Computed values

At the r²SCAN ΔSCF on r²SCAN+rVV10 geometries level, a surface Ni atom (bonded to 4 Si, and to 2 C of the adsorbate; 0.1 Å above the adsorbate-free surface's top heavy atom) beside intact adsorbed Ru(EtCp)2 on clean (010) face of orthorhombic NiSi (Pnma, shortest axis b) (surface concentration Γ = 0.44 nm⁻²) (remark: its lab check passed, but had no case like this; the thin slab distorts; the surface is metastable, as it has a lower form; partly dissociated, with a bond stretched by over 18%) shows a core-level Ni 2p3/2 binding-energy shift (relative to the substrate's own line) of -0.76 eV, an initial-state part of the Ni 2p3/2 shift (relative to the substrate's own line) of -0.75 eV and a final-state (screening) part of the Ni 2p3/2 shift (relative to the substrate's own line) of -0.01 eV.
According to ωB97M-V/SMD//B3LYP-D4, TS1 for Zr–O bond cleavage in Zr(OH)3-OZr(OH)3 (ZrO2 cluster model) by aqueous H2PO4⁻ (3 further explicit waters, etchant at 1 mol/L, a path on which the metal first binds the new group; at this point: Zr-O forms and H transfer) has a Zr-O Wiberg bond order (bond to the leaving group) of 0.49, an intrinsic atomic orbital charge on the central Zr of 1.80 e, an intrinsic atomic orbital charge on the leaving O of -0.82 e and a Zr-O Wiberg bond order (forming bond) of 0.04.
According to B3LYP-D4/C-PCM, the wet chemical oxidation of the In-As bond in InAs (cluster model In(OH)2(H2O)-AsH2) by aqueous H2O2 (4 additional explicit water molecules, 1 M etchant, stepwise oxidation) (remark: this method missed its lab check; B3LYP-D4 and ωB97M-V disagree, so the saddle may be misplaced; the metal has fewer neighbors than in many solids, so may react far more easily than its film; the metal may hold too few waters; ωB97M-V's barriers on metals are below measured ones) has a Gibbs energy rise at 25 °C (between the two points that set ωB97M-V's barrier) of 92.9 kJ/mol.
At the r²SCAN+rVV10//rev-vdW-DF2 level, Mo((CH3)3CN)2(N(CH3)2)2 adsorbed on Si-terminated tetragonal MoSi2(112) precovered with 1.8 (CH3)3CN per nm² (surface cell area 1.65 nm²) (remark: the same calculation in rev-vdW-DF2 missed its lab check on clean surfaces; the surface itself rearranges) shows an adsorption energy (negative if bound) of -2.16 eV and a change in adsorption energy from the clean surface (positive if weaker) of 1.31 eV.
According to HISS, a vacancy–La defect pair (V_O–La_Zr) in HZO [Pc] (at an O site coordinated by 1 Hf and 2 Zr (mean distance 2.11 Å), magnetic moment 1 μB in charge state +2 and 0 μB in charge state +1) (remark: such values missed their lab check) has an effective phonon energy (charge +2, along the +2/+1 configuration coordinate) of 29 meV, a relaxation energy (charge +1, from the geometry of charge +2) of 1.48 eV, a Huang Rhys factor (charge +1, from the geometry of charge +2) of 43, an effective phonon energy (charge +1, along the +2/+1 configuration coordinate) of 31 meV and an emission width at 0 K (electron capture at charge +2) of 0.58 eV.
At the harmonic transition-state theory on optB88-vdW//rev-vdW-DF2 level, CHNH(a) → CH(a) + NH(a) at the Al-terminated Ni2Al3(10-11) surface (remark: the same calculation in rev-vdW-DF2 missed its lab check on barriers) shows a log10 of the forward rate constant in s⁻¹ (200 °C) of 0.3, a log10 of the forward rate constant in s⁻¹ (300 °C) of 2.7, a log10 of the forward rate constant in s⁻¹ (400 °C) of 4.4 and a log10 of the backward rate constant in s⁻¹ (300 °C, per site at unit coverages) of -9.8.
According to PBEsol, the band of the Si-O stretch of OH bonded to Si (mixed with the Si-O stretch of O bonded to Ru and Si; the highest in wavenumber of 3 such; one mode per cell) at the reacting site after the step O-H* + O-Ru(C5H5)* → (O)2Ru* + CpH (earlier: RuCp2 binds at O-H and loses Cp as CpH) on amorphous SiO2 with a surface OH density of 4.1 nm⁻² (cell area 1.5 nm²) (remark: such values missed their lab check in r2SCAN+rVV10; one small patch, and a learned potential made the glass; the product may have lower forms) has a harmonic wavenumber of 1016 cm-1.
At the B3LYP-D4/C-PCM level, the first transition state for breaking the Ge-Si bond between Ge(SiH3)2(OH) and SiH3 (SiGe cluster model) by OH⁻ in the presence of N(CH3)4⁺ in water (3 further explicit waters, etchant at 1 mol/L, its parts already together, associative path; at this point: Ge-O forms and H transfer) shows a Ge-Si distance (bond to the leaving group) of 2.398 Å, a magnitude of the imaginary frequency of 310 cm-1, a Ge-O distance (forming bond) of 2.752 Å and an angle between the forming bond and the bond to the leaving group of 76 degrees.
According to rev-vdW-DF2, bismuth cluster (n = 2) on a bare MgO(100) substrate (lowest-energy structure found, unreacted with the surface) (remark: the same calculation in r2SCAN+rVV10 missed its lab check) has a binding energy per atom against isolated adatoms (positive if bound) of 1.22 eV, an energy to detach one atom as an isolated adatom of 2.44 eV and a binding energy per atom against free atoms (positive if bound) of 1.74 eV.
At the rev-vdW-DF2 level, the bond-breaking step that turns adsorbed AlHF into adsorbed AlH plus fluorine adatom on Al/Ru-terminated RuAl(110) (remark: this method missed its lab check; the top lies below the separated reactants or products) shows an activation barrier from the adsorbed reactant of 1.33 eV.
At the r²SCAN+rVV10 level, the band of the symmetric C-H stretch of CH3 bonded to N (6 modes per cell) at the reacting site after the step Si-H* + Hf(NMe2)4 → Si-Hf(NMe2)3* + HNMe2 on 4H-SiC(0001), with one H on each top Si atom (1.0 nm² cell) (remark: not checked against measurements; the product may have lower forms) shows an infrared intensity (per cell, field normal to the surface) of 42 km/mol.
According to LDA, wurtzite ZnO with Be on 25% of the cation sites ((0001) film at -1% biaxial strain, one quasi-random Zn36Be12O48 cell, lowest unconstrained path found for polarization reversal in 48 formula units) (remark: not checked against measurements) has a switching barrier of 58.0 meV per formula unit.
At the PBEsol level, an ordered alloy with Mn on 1 of 16 Mo sites in Mo [Im-3m] (neutral Mo15Mn cell of symmetry Pm-3m, in tension along [100], other stresses relaxed) (remark: not checked against measurements; may be of another magnetic state; earlier instabilities weren't tested) shows an ideal tensile strength (first peak of the true stress) of 26.8 GPa, an engineering tensile strain at the peak stress of 12.5 % and a change in the ideal tensile strength from the pure host's of -11.1 %.
According to DD-r²SCAN, C on O's site in rutile SnO2 [P42/mnm] (net spin 0 μB at charge 0 and 1 μB at charge -1) (remark: one charge is never the lowest (negative U); a lower electronic state was found; such barriers missed their lab check, and real ones can be far lower) has a classical capture barrier from the configuration-coordinate curves (electron capture at charge 0) of 0.09 eV, a Marcus capture barrier (electron capture at charge 0) of 0.09 eV, a classical capture barrier from the configuration-coordinate curves (hole capture at charge -1) of 0.96 eV and a Marcus capture barrier (hole capture at charge -1) of 0.86 eV.
According to PBEsol ΔSCF on r²SCAN+rVV10 geometries, a C atom (bonded to 3 C, and to Rh of the surface) of intact adsorbed Pt(MeCp)Me3 on clean Rh(111) (surface concentration Γ = 1.01 nm⁻²) (remark: its lab check passed, but had no case like this; partly dissociated, with a bond stretched by over 18%) has a core-level C 1s binding energy (from the Fermi level, calibrated to one measured line) of 283.81 eV.
According to r²SCAN-D4//ωB97X-D3(BJ), the gas-phase reaction Hf(MeCp)2(CH3)2 + Si(O)(OSiH3)2 → Hf(OSi(OSiH3)2(cyclo[C(CH3)CHCHCHCH]))(MeCp)(CH3)2 (second reactant: a molecular model of a silanone, which is an Si=O; surface modeled: silica) (remark: not checked against measurements; a lower saddle may exist) has an activation enthalpy at 298 K (from separated reactants, singlet path) of 14.3 kJ/mol.
At the r²SCAN ΔSCF on r²SCAN+rVV10 geometries level, a surface In atom (bonded to 5 O, and to O of the adsorbate; 1.0 Å below the adsorbate-free surface's top heavy atom; one of 2 alike) beside intact adsorbed acetylacetone (enol) on bare (111) slab of bixbyite-phase In2O3 (surface concentration Γ = 0.56 nm⁻²) (remark: its calibration, in a metal, may not carry over; at best metastable, as a reacted form is lower) shows a core-level In 3d5/2 binding energy (from the vacuum level of the adsorbate-free surface, calibrated to one measured line) of 449.45 eV.
According to ωB97M-V/SMD//B3LYP-D4, the aqueous cleavage of the Si-P bond of SiH2(OH)-PH2 (a cluster model of phosphorus-doped silicon) by HF2⁻ with NH4⁺ (3 further explicit waters, etchant at 1 mol/L, its parts already together, associative path) (remark: this method missed its lab check; the change with temperature is unreliable) has a Gibbs energy barrier at 80 °C (largest rise from the reactants or any minimum reached first) of 68.5 kJ/mol and a log10 of the Eyring rate per bond in s⁻¹ (80 °C, 1 mol/L of preassociated etchant) of 2.7.
At the HSE06-D3(BJ)//r²SCAN+rVV10 level, a neutral S atom on P's site in clean InP (110) (1.47 nm² surface cell) (remark: r2SCAN+rVV10 missed its lab check; its electronic state is in doubt; may include the trapping of the dopant's carrier) shows a segregation energy from the sixth atomic layer to the top atomic layer (negative if favourable) of -1.11 eV, a segregation energy from the sixth atomic layer to the second atomic layer (negative if favourable) of -0.54 eV, a segregation energy from the sixth atomic layer to the third atomic layer (negative if favourable) of -0.27 eV and a segregation energy from the sixth atomic layer to the fourth atomic layer (negative if favourable) of -0.18 eV.
At the r2SCAN level, an O atom (bonded to 3 In and 1 Zn; 2.79 Å from the defect) at an O vacancy (charge 0; the missing O was bonded to 4 In; nearest metals In at 1.4 Å, In at 2.0 Å, In at 2.4 Å, In at 2.5 Å and Zn at 3.3 Å) in amorphous In-Zn oxide (In:Zn = 1:1) (remark: such values missed their lab check; a learned potential made the glass) shows a quadrupole coupling C_Q of ¹⁷O of 3.09 MHz and a field-gradient asymmetry η of 0.56.
At the rev-vdW-DF2 with HSE06 band edges level, a N interstitial defect in antiferroelectric PZO (using elemental reference phases for the atomic chemical potentials) (remark: a lower state may be missing; not checked against measurements) shows a formation energy with Fermi level in mid gap of 2.95 eV and a most stable charge with Fermi level in mid gap of -1 e.
According to rev-vdW-DF2//r²SCAN+rVV10, the reaction Me* + H* → CH4 (ligand's removal by adsorbed hydrogen; following CH4 → Me* + H*) on clean Ta(110) (1.23 nm² surface cell) (remark: not checked against measurements) has a reaction energy (to the separated products) of 1.33 eV, a reaction energy (to the adsorbed products, before desorption) of 1.23 eV and a desorption energy of the gaseous product of 0.10 eV.
At the B3LYP-D4/C-PCM with 12 explicit outer waters level, [Bi(C2O4)2(H2O)4]⁻ dissolved in water (dodecahedral, singlet, ligand bound by 4 carboxyl O; ligand, in any protonation state: oxalate) shows a mean bond length from Bi to the ligand's carboxyl O of 2.397 Å, a mean bond length from Bi to water of 2.643 Å, a number of hydrogen bonds donated to the outer waters of 7 and a number of hydrogen bonds accepted from the outer waters of 10.
At the r²SCAN on HSE06 geometries level, a N–Si defect pair (N_i–Si_Al) in aluminum nitride (charge -1, spin 1/2, about C1 symmetry, nucleus: Al with 4 N at 1.89 to 1.93 Å, 2.7 Å from the atom with the most spin) (remark: this charge is never the stable one; the isotropic part lacks core polarization) shows an isotropic ²⁷Al hyperfine coupling a of -5.11 MHz and an axial ²⁷Al hyperfine coupling b (A∥ = a + 2b) of 6.11 MHz.